Simulation summary

isolated system of one neutral rhodium atom and one neutral lanthanum atom, lowest electronic state found, relative to the separate atoms by scalar-relativistic MP2 (remark: not checked against measurements) -> interaction energy (1.3 Å apart) 53.32 eV, interaction energy (1.4 Å apart) 29.46 eV
Ir(111) slab with a p(2×2) array of O adatoms in threefold fcc positions (¼ monolayer), C atom (in C2H5Zn; bonded to 2 H, C and Zn) of reacted ZnEt2 (split into C2H5Zn (on Ir) and C2H5 (on Ir)), coverage 0.98 per nm² by r2SCAN+rVV10 (remark: other products may be lower) -> bond length C-H 1.09 Å, bond length C-C 1.53 Å, bond length C-Zn 1.94 Å, height above the adsorbate-free surface's top heavy atom 2.7 Å
bcc Mo Σ5 (310)[001] symmetrical tilt grain boundary containing Ti, 1.27 solute atoms per nm² by GGA-PBEsol (remark: the same calculation in r2SCAN missed its lab check; the solute's site lies off the boundary plane) -> segregation energy from its most stable site in bulk Mo (negative if bound) (most stable site) 0.12 eV
amorphous multicomponent oxide with In, Ga and Zn cations in a mole ratio of 1:2:1, Ga atom (bonded to 4 O; 3.16 Å from the defect) at an O vacancy (charge +2; the missing O was bonded to 2 In and 1 Ga; nearest metals In at 2.4 Å, Ga at 2.6 Å, Ga at 2.8 Å, In at 3.0 Å and Ga at 3.2 Å) by HSE06 on r2SCAN geometries (remark: such values missed their lab check; a learned potential made the glass) -> quadrupole coupling C_Q of ⁷¹Ga -9.8 MHz
N on O's site in amorphous In-Ga oxide (In:Ga = 3:1), at an O site originally bonded to Ga at 1.84 Å, Ga at 1.98 Å, In at 2.24 Å, In at 2.43 Å, Fermi level at the conduction band minimum, against ½N2 and ½O2 by HSE06 (relaxed in HSE06) (remark: a learned potential made the glass; not checked against measurements, and a related check on crystals missed; one site in one model) -> formation energy (charge +1) 4.67 eV, formation energy (charge 0) 4.65 eV, formation energy (charge -1) 4.06 eV
an extra Pd atom in amorphous Ta4N5, relaxed from the largest voids, mean over sites by r2SCAN meta-GGA (remark: not checked against measurements; a learned potential made the glass; the glass settled further at some sites) -> solution energy (against bulk Pd) 0.55 eV
zinc-blende Ge0.5Si0.5, iron interstitial defect by r2SCAN with HSE06 band edges (remark: a lower state may be missing; such peaks were too low in GaN) -> emission peak if radiative (electron capture at charge +1) 0.67 eV
H3O⁺-promoted acid hydrolysis of the Si–O bond of the Si(OH)3–OB(OH)2 cluster in water (model of borosilicate glass), 3 further explicit waters, etchant at 1 mol/L, associative path by LC-ωPBE-D3(BJ)/SMD//B3LYP-D4 (remark: this method missed its lab check; probably too high, as the hydronium must stay beside the bond) -> Gibbs energy of the reactant complex relative to the separated reactants (25 °C) 34.1 kJ/mol, Gibbs energy of the first transition state relative to the separated reactants (Si-O forms and H transfer, 25 °C) 85.7 kJ/mol, Gibbs energy of the intermediate relative to the separated reactants (adduct, 25 °C) 69.1 kJ/mol, Gibbs energy of the second transition state relative to the separated reactants (Si-O breaks and H transfer, 25 °C) 85.4 kJ/mol, Gibbs energy of the product complex relative to the separated reactants (25 °C) 39.4 kJ/mol
rutile TiO2, (001) film strained 25% of the way to the lattice of RhO2, space group P42/mnm by DFT-LDA (remark: not checked against measurements) -> strain energy relative to the stress-free cell 3.3 meV per formula unit, mean in-plane stress (positive if tensile) -2.8 GPa, imposed biaxial strain (positive if tensile) -0.68 %
amorphous Si28B6P4O75 (BPSG, 3 B : 2 P : 14 Si), reaction Si-O + H2O → Si-OH + H-O of one molecule with one Si-O bond, at one 1.65 Å bond picked for a low product, with the attacked Si bonded to 4 O, and the leaving O to 1 P and 1 Si at an angle of 137° to the bond, in the product by r2SCAN+rVV10 (remark: the glass is a bond-switching model) -> distance from the attacked Si to the leaving O 3.64 Å, distance from the attacked Si to the molecule's O 1.61 Å, distance from the molecule's O to the transferred H 3.02 Å, distance from the leaving O to the transferred H 1.00 Å
orthorhombic NbOsTe4 (Pmn21), r2SCAN structure, axes a < b < c by LAK + Boltzmann transport with a constant mean free path (remark: not checked against measurements; without dispersion, so weakly bound layers or chains may lie too far apart) -> transverse orbital magnetoresistance Δρ/ρ (averaged over three axes, with field times mean free path at 100 T nm) 2.5 %, transverse orbital magnetoresistance Δρ/ρ (averaged over three axes, with field times mean free path at 1000 T nm) 90 %, longitudinal orbital magnetoresistance Δρ/ρ (averaged over three axes, with field times mean free path at 100 T nm) 0.57 %, longitudinal orbital magnetoresistance Δρ/ρ (averaged over three axes, with field times mean free path at 1000 T nm) 10 %
non-crystalline SiO2, one H2O molecule, at one cell's bottleneck, in a ring of 11 Si and 11 O atoms, centred 2.18 Å from the nearest atom of the undisturbed glass, closest contact H to O 1.71 Å, at the transition state by r2SCAN+rVV10 (remark: a learned potential made the glass; a lower path may be missing; the top is approximate, as no saddle converged) -> harmonic wavenumber of the guest with the glass held still (highest mode) 3890 cm-1, harmonic wavenumber of the guest with the glass held still (2nd highest mode) 3770 cm-1, harmonic wavenumber of the guest with the glass held still (3rd highest mode) 1580 cm-1, harmonic wavenumber of the guest with the glass held still (4th highest mode) 540 cm-1, harmonic wavenumber of the guest with the glass held still (5th highest mode) 390 cm-1, harmonic wavenumber of the guest with the glass held still (6th highest mode) 320 cm-1